{"compound": "gas-phase reaction CrO2(NMe2)2 → CrO2H(NMe2) + MeN=CH2", "method": "ωB97M(2)//PBE0-D3(BJ)", "remark": "not checked against measurements", "enthalpy change of the reaction at 298 K [kJ mol⁻¹]": 152.5}
{"compound": "gas-phase reaction Al(CH3CH(CH2)CH3)2(N(CH3)2) → Al(CH3CH(CH2)CH2)(CH3CH(CH2)CH3) + HN(CH3)2", "method": "CCSD(T)//PBE0-D3(BJ)", "remark": "not checked against measurements", "molar reaction enthalpy at 298 K [kJ mol⁻¹]": 194.9}
{"compound": "gas-phase reaction TaI4 → TaI3 + I", "method": "RPBE//PBE0-D3(BJ)", "remark": "not checked against measurements", "molar reaction enthalpy at 298 K [kJ mol⁻¹]": 273.1}
{"compound": "gas-phase reaction WO2Br2 → WO2Br + Br", "method": "CCSD(T)//PBE0-D3(BJ)", "remark": "not checked against measurements", "molar reaction enthalpy at 298 K [kJ mol⁻¹]": 380.3}